Simulation summary

When a Cr substitutional on Ir in Ca₄IrO₆ in R3̄c (1-in-4 replacement) is calculated with LDA (remark: doubtful: the moment doesn't fit the electron count, so bands are partly filled on this k-mesh), the total spin magnetic moment of the cell is 5.342 μ_B and the largest on-site spin moment is 2.141 μ_B.
We ran optB86b-vdW on an Al substitutional on Mo in a sheet of MoTe₂ (dopant: Al, 25%) and found that its total spin magnetic moment of the cell is 1.042 μ_B and its largest on-site spin moment is 0.253 μ_B.
We ran HSE06 on a Be substitutional on Ge in wurtz-stannite Ag₂CdGeS₄ (1-in-4 replacement) (remark: doubtful) and found that its total spin magnetic moment of the cell is 1.996 μ_B.
We ran r2SCAN+D3(BJ)-ATM on a neutral vacant P site (site 3 of 3) in InGa₆P₇ in R3 (supercell of 28 atoms) and found that its total spin magnetic moment of the cell is 1 μ_B and its largest on-site spin moment is 0.081 μ_B.